aqueous conversion of [Co(SO4)(OH)(H2O)4]⁻ (octahedral, quartet, ligand bound by 1 sulfuryl O) to [Co(SO4)(OH)(H2O)2]⁻ (tetrahedral, quartet, ligand bound by 1 sulfuryl O), balanced by liquid water; ligand, in any protonation state: sulfate
functional: PBE0-D3(BJ)/SMD//B3LYP-D4 with no outer waters
remark: not checked against measurements
standard Gibbs energy change (ΔG°, 25 °C): -4.0 kJ mol⁻¹